{"compound": "MnGa2S4", "system": "Bi_Mn in a sheet, 1 in 4", "method": "GGA-PBE", "cell length a [Å]": 3.750, "z_max − z_min of the atomic positions [Å]": 9.679, "average nearest-neighbor distance at the 4-coordinate dopant site [Å]": 2.669, "per-atom area change ΔA/A0 [%]": 0.951}
{"compound": "TlAlF4", "space_group": "I4/mcm", "system": "V_Tl⁰, 24-atom cell", "method": "LDA", "remark": "doubtful", "net spin magnetisation per cell [μB]": 0.263, "maximum spin magnetic moment on a single atom [μB]": 0.057}